According to DFT-PBE, YAu6In in Pmm2, orthorhombic has a magnetization M of 0.00 μB per atom. At the r2SCAN+U level, MgNiTiO4 in Imma, orthorhombic shows a magnetization M of 0.00 μB per atom.